First-principles data

With r2SCAN, we obtain for the (01-11) surface of Sr3RhTi2O9 (P-3m1) (ending in RhTi2O6 over Sr3O3) a work function Φ of 5.44 eV.
Calculations on the (10-11) surface of trigonal Bi2 Pb2 Te5 (P-3m1) (top layer Te, then Bi and Te) with r2SCAN+rVV10 yield a work function Φ of 4.87 eV.
With r2SCAN, we obtain for the (1 0 0) surface of alpha-BaAl<sub>2</sub>Ge<sub>2</sub> (top layer a half layer of Ba, then Ge) a work function Φ of 2.49 eV.
With r2SCAN, we obtain for the (1 0 1) surface of tetragonal Co1 Sc2 (I4/mcm) (top layer Sc, then Co) a work function Φ of 3.48 eV.
With r2SCAN, we obtain for the (001) surface of YRh2B2C (I4/mmm) (ending in B over 2 Rh) a work function Φ of 5.58 eV.
With r2SCAN, we obtain for the (0 0 1) surface of orthorhombic O1 Si1 Ti3 (Cmcm) (top layer TiSi, then Ti) a work function Φ of 4.03 eV.
With r2SCAN, we obtain for the (0001) surface of hexagonal Mn<sub>3</sub>Ge (P6<sub>3</sub>/mmc) (top layer Mn<sub>3</sub>Ge, then Mn<sub>3</sub>Ge) a work function Φ of 4.20 eV.
With r2SCAN, we obtain for the (0 0 1) surface of monoclinic Mg11 Pd1 Y1 (C2/m) (top layer a half layer of MgPd, then 2 Mg) a work function Φ of 3.53 eV.
Calculations on the (111) surface of InN (F-43m) (ending in In over N) with r2SCAN yield a work function Φ of 3.62 eV.
With r2SCAN, we obtain for the (1 1 0) surface of orthorhombic Ba1 Pb1 (Cmcm) (top layer Ba, then Pb) a work function Φ of 1.70 eV.
Calculations on the (0 0 1) surface of tetragonal Ge3 Ni1 Sr1 (I4mm) (top layer Ni, then 2 Ge) with r2SCAN yield a work function Φ of 4.63 eV.
With r2SCAN, we obtain for the (112) surface of BaMgZn2Al (I-4m2) (ending in Zn over BaMgAl) a work function Φ of 3.09 eV.